{"formula": "ordered Mg0.5Zn0.5O", "sg": "Pmc21", "case": "Cd_{Zn} center, an ordered alloy", "xc": "HSE", "nearest-neighbour Cd–O distance, charge state 0 [angstrom]": 2.14, "Δr(Cd) from the lattice site, q = 0 [angstrom]": 0.03}
{"formula": "zircon-type O4SiZr", "case": "Cd_{Zr} center", "xc": "DD-RSH-CAM", "remark": "this charge state isn't settled", "nearest-neighbour Cd–O distance, charge state -2 [angstrom]": 2.25, "Δr(Cd) from the lattice site, q = -2 [angstrom]": 0.00}